the trigonal HfP2Sb2Zr3(11-20) surface [P3m1] (d_slab = 7.6 Å) was studied in DFT-PBEsol, where its surface energy equals 1.74 J/m2.
the trigonal Cd3HgS2Te2(11-20) surface [P3m1] (d_slab = 6.5 Å) was studied in DFT-PBEsol, where its surface energy equals 0.23 J/m2.
Within DFT-PBEsol, the tetragonal Y-Au-Zn compound Y4Au3Zn(1 1 0) surface [P4/mmm] (d_slab = 7.5 Å) is found to have a calculated band gap of 0.00 eV.
Within MVS, the tetragonal Cr-Al compound Cr3Al4(1 0 0) surface [I4/mmm] (d_slab = 6.0 Å) (remark: doubtful: the cells may be in different spin or electronic states, so their differences needn't come from the stated change) is found to have a work function of 4.08 eV.
The (110) surface of RaTe [Fm-3m] (12.6 Å film) was studied in DFT-r2SCAN, where its calculated band gap equals 1.73 eV.
A neutral selenium vacancy (site 2 of 2) in hexagonal vanadium selenide VSe2 [P6_3/mmc] (vanadium-rich, 36 atoms/cell) was studied in r2SCAN+D3(BJ)-ATM (remark: doubtful: it includes the strain energy of another functional's geometry), where its formation energy equals -0.14 eV.
Within DFT-PBEsol, gallium on the silicon site in orthorhombic tungsten silicide W2Si [Fddd] (1 of 12 replaced) is found to have a substitution energy of 1.32 eV.
A neutral Sc-on-Ga antisite in Sc2CoGa [Fm-3m] (32-atom cell) was studied in DFT-HSE06 (remark: not the ground state), where its density of states within about 0.4 eV of the Fermi level equals 0.407 states/eV per atom, its spin polarisation near the Fermi level equals 1.87 %, its net spin moment of the cell equals 7.481 μB and its largest spin moment on one atom equals 1.864 μB.